Computed values

CsHgTl₄ [P6̄m2] | Meep, on r2SCAN | contrast of the reticle's dense line/space pattern: 95.6 % | mask-induced best-focus difference between two pitches: 17.7 nm
GdPt2In7 [I4/mmm] | Meep, on r2SCAN | contrast of the reticle's dense line/space pattern: 93.1 % | mask-induced best-focus difference between two pitches: 13.0 nm
N₅Th₆ [C2/m] | Meep, on r2SCAN | contrast of the reticle's dense line/space pattern: 96.8 % | mask-induced best-focus difference between two pitches: 6.0 nm
Pr4Ni3Ga [Pmm2] | Meep, on r2SCAN | contrast of the reticle's dense line/space pattern: 93.9 % | mask-induced best-focus difference between two pitches: 13.3 nm
In₂NY₆ [Fm3̄m] | Meep, on r2SCAN | contrast of the reticle's dense line/space pattern: 92.9 % | mask-induced best-focus difference between two pitches: 13.4 nm
CaNi7O12 [Im-3] | Meep, on r2SCAN | contrast of the reticle's dense line/space pattern: 96.4 % | mask-induced best-focus difference between two pitches: 11.5 nm
LiSmSn [P6₃mc] | Meep, on r2SCAN | contrast of the reticle's dense line/space pattern: 92.6 % | mask-induced best-focus difference between two pitches: 15.8 nm
PrTl₃ [Pm3̄m] | Meep, on r2SCAN | contrast of the reticle's dense line/space pattern: 93.5 % | mask-induced best-focus difference between two pitches: 16.8 nm
CoPd₃Sc₄ [Im3̄m] | Meep, on r2SCAN | contrast of the reticle's dense line/space pattern: 92.9 % | mask-induced best-focus difference between two pitches: 10.3 nm
Mo₂VW₂ [C2/m] | Meep, on r2SCAN | contrast of the reticle's dense line/space pattern: 90.5 % | mask-induced best-focus difference between two pitches: 12.8 nm
Ge₂LaPt₂Sc [P3̄m1] | Meep, on r2SCAN | contrast of the reticle's dense line/space pattern: 95.1 % | mask-induced best-focus difference between two pitches: 7.1 nm
Tb2RhIr [Fm-3m] | Meep, on r2SCAN | contrast of the reticle's dense line/space pattern: 94.2 % | mask-induced best-focus difference between two pitches: 6.7 nm
CuMg₂Zr [P4/nmm] | Meep, on r2SCAN | contrast of the reticle's dense line/space pattern: 94.0 % | mask-induced best-focus difference between two pitches: 17.2 nm
C16 NiZr₂ | Meep, on r2SCAN | contrast of the reticle's dense line/space pattern: 92.4 % | mask-induced best-focus difference between two pitches: 12.2 nm
In₂MgSr [Pnma] | Meep, on r2SCAN+rVV10 | contrast of the reticle's dense line/space pattern: 94.5 % | mask-induced best-focus difference between two pitches: 19.1 nm
full-Heusler Co₂FeGe | Meep, on r2SCAN | contrast of the reticle's dense line/space pattern: 97.0 % | mask-induced best-focus difference between two pitches: 5.7 nm
Al₃IrSc₃Si₂ [P6̄2m] | Meep, on r2SCAN | contrast of the reticle's dense line/space pattern: 92.9 % | mask-induced best-focus difference between two pitches: 7.7 nm
Ag₃MgSn [Cmcm] | Meep, on r2SCAN | contrast of the reticle's dense line/space pattern: 94.7 % | mask-induced best-focus difference between two pitches: 15.7 nm
N₂TiY [R3̄m] | Meep, on r2SCAN | contrast of the reticle's dense line/space pattern: 98.0 % | mask-induced best-focus difference between two pitches: 5.9 nm
Fe₈Ni [I4/mmm] | Meep, on r2SCAN | contrast of the reticle's dense line/space pattern: 94.0 % | mask-induced best-focus difference between two pitches: 15.3 nm
MgTc₂Zr₃ [P4/mmm] | Meep, on r2SCAN | contrast of the reticle's dense line/space pattern: 91.4 % | mask-induced best-focus difference between two pitches: 13.0 nm
Ho₂In₆PdTl₂ [P4/mmm] | Meep, on r2SCAN | contrast of the reticle's dense line/space pattern: 92.9 % | mask-induced best-focus difference between two pitches: 15.8 nm
Ba₃Bi₅ [Fdd2] | Meep, on r2SCAN+rVV10 | contrast of the reticle's dense line/space pattern: 93.6 % | mask-induced best-focus difference between two pitches: 13.3 nm
BiMgZr [P4/nmm] | Meep, on r2SCAN | contrast of the reticle's dense line/space pattern: 92.2 % | mask-induced best-focus difference between two pitches: 14.2 nm